Formula	Case	Theory	Remark	Standard Gibbs energy change at 25 °C [kJ/mol]
aqueous conversion of [CuBr2(H2O)3] (square pyramidal, doublet) to [CuBr2(H2O)4] (octahedral, doublet)	balanced by liquid water	PBE0-D3(BJ)/SMD//B3LYP-D4 with no outer waters	not checked against measurements	13.6
aqueous conversion of C4H5O5⁻ (singlet, protonated at alcohol O and carboxyl O) to C4H5O5⁻ (singlet, closed by a hydrogen bond from an acidic OH to another of its oxygens, protonated at alcohol O and carboxyl O)	ligand, in any protonation state: L-malate	ωB97M-V/SMD//B3LYP-D4 with 12 explicit outer waters and a learned potential's vibrations	not checked against measurements; unsure by about 10 kJ/mol	3.0
aqueous conversion of [Pb(HPO4)(H2O)4] (roughly square pyramidal, singlet, ligand bound by 1 phosphoryl O, protonated at phosphoryl O) to [Pb(HPO4)(H2O)2] (trigonal pyramidal, singlet, ligand bound by 1 phosphoryl O, protonated at phosphoryl O)	balanced by liquid water; ligand, in any protonation state: phosphate	r2SCAN-D4/SMD//B3LYP-D4 with no outer waters	not checked against measurements	-12.2
aqueous conversion of [MoO(C2H4NO2)(OH)2(H2O)] (distorted octahedral, doublet, ligand bound by 1 amine N and 1 carboxyl O) to [MoO(C2H5NO2)(OH)3] (trigonal bipyramidal, doublet, ligand bound by 1 carboxyl O, protonated at amine N)	balanced by liquid water; ligand, in any protonation state: glycinate	r2SCAN-D4/SMD//B3LYP-D4 with no outer waters	not checked against measurements	-5.4
aqueous conversion of [MoO(C2H6O7P2)(OH)(H2O)2] (distorted octahedral, doublet, ligand bound by 2 phosphoryl O, protonated at alcohol O and phosphoryl O ×2) to [MoO(C2H6O7P2)(OH)(H2O)] (trigonal bipyramidal, doublet, ligand bound by 2 phosphoryl O, protonated at alcohol O and phosphoryl O ×2)	balanced by liquid water; ligand, in any protonation state: 1-hydroxyethane-1,1-diphosphonate	LC-ωPBE-D3(BJ)/SMD//B3LYP-D4 with no outer waters	not checked against measurements	-18.1
the aqueous conversion of [Hf(C7H5O2)(OH)3(H2O)2] (distorted pentagonal bipyramidal, singlet, ligand bound by 2 carboxyl O) to [Hf(C7H5O2)(OH)3(H2O)3] (capped octahedral, singlet, ligand bound by 1 carboxyl O)	balanced by liquid water; ligand, in any protonation state: benzoate	ωB97M-V/SMD//B3LYP-D4 with no outer waters	not checked against measurements	18.2
aqueous conversion of [Hf(H3SiO4)2(H2O)6]²⁺ (dodecahedral, singlet, ligand bound by 2 O, protonated at O ×6) to [Hf(H3SiO4)2(H2O)5]²⁺ (pentagonal bipyramidal, singlet, ligand bound by 2 O, protonated at O ×6)	balanced by liquid water; ligand, in any protonation state: silicate	ωB97M-V/SMD//B3LYP-D4 with no outer waters	not checked against measurements	-14.5
aqueous conversion of [Fe(H3SiO4)(OH)(H2O)4] (octahedral, quintet, ligand bound by 1 O, protonated at O ×3) to [Fe(H3SiO4)(OH)(H2O)3] (square pyramidal, quintet, ligand bound by 1 O, protonated at O ×3)	balanced by liquid water; ligand, in any protonation state: silicate	PBE0-D3(BJ)/SMD//B3LYP-D4 with no outer waters	not checked against measurements	-9.2